DFT results

oxidation of the Cd–S bond in the CdS cluster model Cd(OH)(H2O)2-SH by H2O2 in aqueous solution, stepwise oxidative pathway, 1 M etchant, 3 added explicit waters by ωB97M-V/SMD//B3LYP-D4 (remark: this method missed its lab check; includes the metal's uptake of water; the metal may hold too few waters) → electronic energy of the pre-reaction complex with respect to the separated reactants -83.6 kJ mol⁻¹, electronic energy of the first transition state relative to the separated reactants (Cd-O forms and Cd-O breaks) -60.2 kJ/mol, electronic energy change from separated reactants to the intermediate in which the metal has gained a ligand other than water and the bond is still intact -79.7 kJ mol⁻¹, electronic energy of the exit-channel complex relative to the separated-reactant asymptote -212.3 kJ mol⁻¹
the aqueous oxidation of the Si-H bond of Si(GeH3)3-H (a cluster model of SiGe) by H2O2 with HF, 3 further explicit waters, etchant at 1 mol/L, its parts already together, one-step oxidation by ωB97M-V/SMD//B3LYP-D4 (remark: this method missed its lab check) → electronic energy of the pre-reaction complex with respect to the separated reactants -25.0 kJ mol⁻¹, electronic energy of the transition state relative to the separated reactants (Si-O forms, H-O forms, Si-H breaks, O-O breaks and 4 H transfers) 98.0 kJ/mol, electronic energy of the exit-channel complex relative to the separated-reactant asymptote -443.8 kJ mol⁻¹